First-principles data

## ordered MoS1.5Te0.5 in C2/m, monoclinic
rVV10 results
remark: doubtful
effective mass of electrons: 0.85 m_e

## Mg2AlSbO6 in R3, rhombohedral
TASK results
effective mass of electrons: 0.53 m_e

## KCsO8BrCl in R3m, rhombohedral
r2SCAN results
effective mass of electrons: 1.13 m_e

## Mn2MgF6 in R-3, rhombohedral
r2SCAN results
effective mass of electrons: 0.58 m_e

## Zr3PbSrO8 in Cm, monoclinic
AM05 results
remark: doubtful
effective mass of electrons: 1.88 m_e

## TlAsSe3 in P2_1, monoclinic
BEEF-vdW results
effective mass of electrons: 0.25 m_e

## Al4InP4As in R3m, rhombohedral
LAK results
effective mass of electrons: 0.36 m_e

## TlCdSbCl6 in P312
PBEsol results
effective mass of electrons: 1.16 m_e

## GaCo2Nb2As in I-42d, tetragonal
r2SCAN results
remark: doubtful
effective mass of electrons: 1.37 m_e

## InSrBF6 in P1, triclinic, isolated sheet, 1 ML
rVV10 results
effective mass of electrons: 0.67 m_e

## NiPt3O8 in R-3m, rhombohedral, isolated sheet, 2L
r²SCAN+rVV10 results
remark: doubtful
effective mass of electrons: 2.73 m_e

## Zn3Cd3S4Se2 in C2, monoclinic
PBEsol results
effective mass of electrons: 0.11 m_e